HfGeTe4 [Cmc21] was studied in r²SCAN+rVV10 (remark: no self-trapped carrier was found), where its stabilisation energy of the self-trapped hole relative to the delocalised hole equals 0.00 eV.
diopside (CaMgSi2O6) [#15] was studied in DFT (r2SCAN), where its stabilisation energy of the self-trapped hole relative to the delocalised hole equals 0.915 eV and its ε_STH − ε_VBM equals 2.33 eV.
Within DFT (r2SCAN), MgCdGe2P4 [#82] (remark: no self-trapped carrier was found) is found to have a stabilisation energy of the self-trapped hole relative to the delocalised hole of 0.00 eV.
Within DFT (r2SCAN), LiTa3O8 [Cmmm] is found to have a stabilisation energy of the self-trapped hole relative to the delocalised hole of 0.40 eV, an ε_STH − ε_VBM of 1.54 eV and an energy level above the VBM of a hole self-trapped on O of 1.54 eV.
HfSnO4 [P2/c] was studied in DFT (r2SCAN), where its stabilisation energy of the self-trapped hole relative to the delocalised hole equals 0.692 eV and its ε_STH − ε_VBM equals 1.89 eV.
CdZnGe2P4 [#82] was studied in DFT (r2SCAN) (remark: no self-trapped carrier was found), where its stabilisation energy of the self-trapped hole relative to the delocalised hole equals 0.00 eV.
Within DFT (r2SCAN), La2Sn2SiO9 [#12] is found to have a stabilisation energy of the self-trapped hole relative to the delocalised hole of 0.99 eV and an ε_STH − ε_VBM of 2.48 eV.
Within r²SCAN+rVV10, Sb2Se2S [#166] (remark: no self-trapped carrier was found) is found to have a stabilisation energy of the self-trapped hole relative to the delocalised hole of 0.00 eV.
Within r²SCAN+rVV10, KCa(CO3)F [#187] is found to have a stabilisation energy of the self-trapped hole relative to the delocalised hole of 0.847 eV and an ε_STH − ε_VBM of 2.12 eV.
Within r²SCAN+rVV10, Cs2GaF5 [Pnma] is found to have a stabilisation energy of the self-trapped hole relative to the delocalised hole of 1.632 eV and an ε_STH − ε_VBM of 4.26 eV.
CuIn3P2S2 [#115] was studied in r²SCAN+rVV10 (remark: no self-trapped carrier was found), where its stabilisation energy of the self-trapped hole relative to the delocalised hole equals 0.00 eV.
Au2WO4 [P-1] was studied in r²SCAN+rVV10 (remark: no self-trapped carrier was found), where its stabilisation energy of the self-trapped hole relative to the delocalised hole equals 0.00 eV.